SiO₂(101) (α-cristobalite, 4.9 single silanols/nm²), band of the Mo-N stretch of N bonded to two C and Mo (3 modes per cell) at the reacting site after the step O-H* + Mo(NMe2)4 → O-Mo(NMe2)3* + HNMe2, supercell cross-section 1.6 nm²; PBEsol (remark: not checked against measurements; the product may have lower forms; less sure, as it couples to atoms that were held; rough, from few k-points); infrared intensity (per cell, summed over both in-plane directions) 65 km/mol